Calculated properties

formula; symmetry; case; theory; result
Sn₅O₆; P2₁/c; -; r2SCAN+rVV10; "Bader volume averaged over Sn sites 20.8 Å3; Bader volume averaged over O sites 14.2 Å3"
TlYS₂O₈; P-3m1; -; r2SCAN meta-GGA; heat of formation -2.05 eV atom⁻¹
Y₂SiI₂; P-3m1; -; r2SCAN+rVV10; "electron occupation of the 4d subshell per yttrium atom 1.9; occupied Y 4d band center relative to the valence band maximum -2.38 eV; electron occupation of the 3p subshell per silicon atom 3.4; occupied Si 3p band center relative to the valence band maximum -1.14 eV; electron occupation of the 5p subshell per iodine atom 5.3; occupied I 5p band center relative to the valence band maximum -3.46 eV"
VOF₃; P1; -; r2SCAN+rVV10 shifted to the HSE06 gap; "threshold energy for direct absorption of 1 per micrometer 5.00 eV; calculated absorption edge offset above Eg 0.12 eV; threshold energy for direct absorption of 10 per micrometer 5.46 eV; direct optical absorption coefficient α at λ = 589 nm 0.00 per μm; photovoltaic efficiency limit of a 0.5 μm film from direct optical transitions 0.0 %"
RuCoCe₂; Pmmn; Ru-99 Mossbauer data; r2SCAN meta-GGA; "δ(Ru) relative to metallic Ru -0.10 mm/s; quadrupole coupling eQV_zz at the Ru site -1.66 mm/s; EFG tensor eigenvalue Vzz for Ru -21.5 ×10²¹ V/m²; asymmetry parameter of the electric field gradient at Ru 0.45"
Mo₂V₃Nb; P4/mmm; -; r2SCAN meta-GGA; "ħω_p 6.25 eV; root-mean-square Fermi velocity 4.39 ×10⁵ m/s; product of resistivity and mean free path 6.25 ×10⁻¹⁶ Ω m²; ħω_p,min 4.80 eV; largest principal plasma frequency 6.86 eV; ρ × λ (best axis) 5.21 ×10⁻¹⁶ Ω m²"
Ac₂YK₃S₆; C2/m; -; r2SCAN+rVV10; "electron occupation of the 3p subshell per sulfur atom 4.9; occupied S 3p band center relative to the valence band maximum -0.98 eV"
Ga₄PdSr; Cmcm; -; r2SCAN meta-GGA; "magnitude of the Pd quadrupole coupling constant 30.4 MHz; maximum palladium nuclear quadrupole resonance (NQR) frequency 8.42 MHz"
CdMgPbO₄; Imma; -; r2SCAN meta-GGA; "Mg–O nearest-neighbor distance 2.13 Å; Pb–O nearest-neighbor distance 2.13 Å; Cd–O nearest-neighbor distance 2.18 Å"
Al₂AuSc; Cmcm; -; r2SCAN meta-GGA; "Sc 3d partial density of states at the Fermi level per eV per Sc atom 0.69; Au 5d partial density of states at the Fermi level per eV per Au atom 0.064; Al 3p partial density of states at the Fermi level per eV per Al atom 0.17"
Ni₂PbTl₃F₉; P-3m1; -; r2SCAN+U; "electron occupation of the 6s subshell per thallium atom 1.9; occupied Tl 6s band center relative to the valence band maximum -2.23 eV; electron occupation of the 6p subshell per thallium atom 0.5; occupied Tl 6p band center relative to the valence band maximum -3.23 eV; electron occupation of the 6s subshell per lead atom 1.8; occupied Pb 6s band center relative to the valence band maximum -4.48 eV"
ZnCu₃Zr; P2₁/m; -; r2SCAN meta-GGA; "ε2 at 3 eV excluding the intraband (Drude) term 12; ε2 at 5 eV excluding the intraband (Drude) term 8.7"